At the r2SCAN+rVV10//rev-vdW-DF2 level, HCHO* → CH2* + O*, Ru(0001), 1.9 chd nm⁻² precoverage (1.59 nm² cell, chd: 1,3-cyclohexadiene) (remark: the same calculation in rev-vdW-DF2 missed its lab check on clean surfaces' barriers; the clean surface's cell may differ in width) shows an energy of the transition state less that on the clean surface, both relative to the gas of 0.09 eV.

At the RPBE//rev-vdW-DF2 level, the dissociation CH3OH* → CH3O* + H* on the Mo(110) surface precovered with 1.1 toluene molecules per nm² (surface cell area 1.75 nm²) (remark: the clean surface's cell may differ in width) shows an energy of the transition state less that on the clean surface, both relative to the gas of 0.11 eV.

According to rev-vdW-DF2, the HCHO* → HCO* + H* step on an Ir(111) slab with 2.5 Me-amd per nm² already adsorbed (1.61 nm² cell, Me-amd: N,N'-dimethylacetamidinate) (remark: this method missed its lab check on clean surfaces' barriers; the clean surface's value is doubtful; the clean surface's cell may differ in width) has an energy of the transition state less that on the clean surface, both relative to the gas of -0.10 eV.

At the rev-vdW-DF2 level, the reaction Rh(Me-amd)(CO)2* → Rh(Me-amd)(CO)* + CO* on Rh(111) precovered with 1.9 Me-amd per nm² (1.57 nm² cell, Me-amd: N,N'-dimethylacetamidinate) (remark: this method missed its lab check on clean surfaces' barriers; it binds differently on the clean surface) shows an energy of the transition state less that on the clean surface, both relative to the gas of 0.41 eV.